SevenNet-0 (machine-learned potential) gives CoNi2AgAl4 (P4/mmm) a formation enthalpy of -0.5 eV/atom. r2SCAN+D4 predicts that Ga2S2Se (I41md, no. 109) (remark: doubtful: it includes the strain energy of another functional's geometry) has a formation enthalpy of -0.8 eV/atom. r2SCAN meta-GGA predicts that VRuRhPt (Pmmm, no. 47) has a formation enthalpy of -0.4 eV/atom. rMS-RPBEl predicts that Au2Al2SeTe3 (P3m1) (remark: doubtful: it includes the strain energy of another functional's geometry) has a formation enthalpy of -0.1 eV/atom.